Simulation summary

We ran r²SCAN+rVV10 on the reaction Hf(NMe2)4 → C8H23HfN4* + H* (by C-H scission; Hf(NMe2)4 = tetrakis(dimethylamido)hafnium) at a full inhibitor layer of (dimethylamino)trimethylsilane (bound by SiMe3(NMe2) → SiC5H14N* + ½ H2; 1.9 per nm²), less one molecule per cell, on bare Ir(111) (1.59 nm² cell) and found that its Bader charge of the reacting Ir atom at the transition state is 0.01 e, its Bader charge of the reacting C atom at the transition state is 0.33 e and its Bader charge of the reacting H atom at the transition state is 0.01 e.